Calculated properties

(001)-oriented Cr1 Ra1 S2 surface [P4/nmm], 9.1 Å film
functional: PBEsol
WF: 2.91 eV

NbSe5, sheet
functional: HSEsol
remark: doubtful
WF: 4.40 eV

(11-20)-oriented Pd1 S2 V1 surface [P-6m2], 7.7 Å film
functional: LDA
WF: 4.79 eV

(110)-oriented Ga1 Pd1 Y2 surface [P4/mmm], 12.4 Å film
functional: N12
WF: 3.13 eV

(11-20)-oriented diniobium carbide surface [P-3m1], 6.2 Å film
functional: PBEsol
WF: 3.42 eV

Al2 Au1 Ga1 La1, (100)-oriented film, about 9 Å thick ({100} on the underlying tetragonal axes), with Zn for the outermost Al
functional: HSE06
WF: 3.74 eV

(100)-oriented Ga1 Mg2 Pt1 Sr1 surface [I4mm], 6.6 Å film
functional: HSE06
WF: 3.31 eV

Ag2NiGaF8 [Cmmm], (010) surface, 7.4 Å film
functional: r²SCAN
WF: 7.46 eV